When silicon-site bismuth (Bi_Si) (site 2 of 4) in Zr4RuPt3Si4 (space group Pm) (1 out of 8) is calculated with GGA-PBE, the substitution energy is 2.69 eV.